Within DFT-LDA, Pb2SnTiO6 (space group No. 123) is found to have a calculated smallest direct gap of 2.070 eV. Pb2MoO5 (space group C2/m) (+3% uniaxial strain along [100]) was studied in DFT (PBEsol), where its calculated smallest direct gap equals 2.871 eV.